Calculated properties

According to PBEsol, In3AsSb2(100) surface in Cmc2_1 (slab thickness = 8.7 Å) has a surface energy of 0.4 J/m². At the revTPSS level, a neutral Mg antisite on the La site (Mg_La) in PdLaMg in P-62m (supercell size: 27 atoms, reference: pure elements) (remark: doubtful: it includes the strain energy of another functional's geometry) shows a defect formation energy of 0.9 eV.